Computed values

Crystal	Symmetry	Theory	Result
TaPdPtCu	I-4m2	r²SCAN	σ_abs/V for a small spherical nanoparticle in water at λ = 400–700 nm 8.6 μm²/μm³; σ_abs/V for a small spherical nanoparticle in water at λ = 700–1350 nm 4.2 μm²/μm³
Al5P3Se3	Pmm2	r2SCAN shifted to the HSE06 gap	calculated excess of the optical onset over the energy gap 1.76 eV; E_onset (direct absorption, α = 10/μm) 4.01 eV; coefficient of direct absorption for 589 nm light 0.00 per μm; maximum theoretical PV efficiency for a 0.5-micrometer-thick absorber (direct absorption only) 1.9 %